DFT (PBEsol) predicts that the (10-10) surface of BaTlSb (space group P63mc) (8.4 Å film) has a calculated E_gap of 0.3 eV. HSE06 hybrid DFT predicts that the orthorhombic LaNiGe2 (001) surface (space group No. 63) (4.2 Å thin film) has a calculated E_gap of 0.0 eV. HSE06 hybrid DFT predicts that the (001) surface of Ti5MnIr6 (space group P2/m) (13.2 Å film) (remark: not the ground state) has a calculated E_gap of 0.0 eV. HSE06 hybrid DFT predicts that the tetragonal Ta4FeRh (101) surface (space group No. 124) (5.9 Å thin film) has a calculated E_gap of 0.0 eV. HSE06 hybrid DFT gives tetragonal CaMg4Ge3 (space group No. 123) a calculated E_gap of 0.0 eV. HSE06 hybrid DFT gives the (010) surface of Au3GeSb (space group P-1) (12.4 Å film) a calculated E_gap of 0.0 eV. HSE06 hybrid DFT gives the monoclinic BaAu4As2 (100) surface (space group No. 12) (12.0 Å thin film) a calculated E_gap of 0.0 eV. SG4 gives the rhombohedral Ag4Cu3Al (11-20) surface (space group No. 160) (7.0 Å thin film) a calculated E_gap of 0.0 eV. HSE06 hybrid DFT gives tetragonal AgCuZn2 (space group No. 119) a calculated E_gap of 0.0 eV. MS-B86bl gives a (11-20)-oriented slab of ordered Hg0.5Zn0.5S (film thickness ~8 Å, plane indexed on the ordered lattice, Se replacing the outermost S atoms) a calculated E_gap of 1.7 eV. v2-sregTM predicts that C14 Laves phase CaCd2 has a calculated E_gap of 0.0 eV. HISS gives the monoclinic CdHgZnS3 (100) surface (space group No. 4) (6.0 Å thin film) a calculated E_gap of 3.2 eV. OFR2 predicts that tetragonal MgCu2I4 (space group No. 121) has a calculated E_gap of 2.2 eV. DFT (PBEsol) predicts that the (11-20) surface of BaSrSbI (space group R3m) (4.9 Å film) has a calculated E_gap of 1.4 eV. HSE06 hybrid DFT predicts that a (010)-oriented slab of Ga3PAs2 (film thickness ca. 10 Å, Miller–Bravais indices {10-10} in the underlying hexagonal lattice) has a calculated E_gap of 1.7 eV. HSE06 hybrid DFT gives LiCu3AgZn4 (space group Imm2) a calculated E_gap of 0.0 eV. HSE06+D3(BJ) predicts that hexagonal Te2Se (space group No. 186) has a calculated E_gap of 0.8 eV. HSE06 hybrid DFT predicts that tetragonal ordered ScAs0.5Sb0.5 (space group No. 123) has a calculated E_gap of 0.0 eV. In experiments on bulk CaC12 (simple cubic), the band gap is 0 eV (a metal, no gap). vdW-DF-C09 gives a 2D slab of hexagonal CaC12 (space group No. 191) (1 monolayer) a calculated E_gap of 0.0 eV. HSE06 hybrid DFT predicts that the (010) surface of TaNbW6 (space group Imm2) (9.0 Å film) has a calculated E_gap of 0.0 eV. HSE06 hybrid DFT gives tetragonal Pt4CuAg (space group No. 119) a calculated E_gap of 0.0 eV. HSE06 hybrid DFT predicts that orthorhombic RbTl2F7 (space group No. 65) has a calculated E_gap of 3.9 eV. HSEsol predicts that a 2D slab of monoclinic MoVS3Se (space group No. 8) (2-layer) has a calculated E_gap of 0.0 eV. r2SCAN+SOC gives the orthorhombic TaCo (110) surface (space group No. 63) (8.5 Å thin film) a calculated E_gap of 0.0 eV. GAM predicts that Nb5IrRh4 (space group P4/mmm) has a calculated E_gap of 0.0 eV. DFT (PBEsol) predicts that the tetragonal Ba3Sn2 (100) surface (space group No. 96) (6.5 Å thin film) has a calculated E_gap of 0.0 eV. HISS+SOC predicts that the (010) surface of Ti3MoSi4 (space group Cmc21) (9.9 Å film) has a calculated E_gap of 0.0 eV. DFT (PBEsol) predicts that the tetragonal TaNb2W3 (101) surface (space group No. 123) (12.2 Å thin film) has a calculated E_gap of 0.0 eV. GAM predicts that the rhombohedral RhTeS2 (11-20) surface (space group No. 166) (3.5 Å thin film) has a calculated E_gap of 0.0 eV. HISS gives hexagonal SrMgGa4 (space group No. 187) a calculated E_gap of 0.0 eV. N12-SX predicts that the tetragonal Hg3STe2 (100) surface (space group No. 119) (8.9 Å thin film) has a calculated E_gap of 1.0 eV. HISS gives the rhombohedral ZnAlAsS (11-20) surface (space group No. 160) (9.8 Å thin film) a calculated E_gap of 2.6 eV.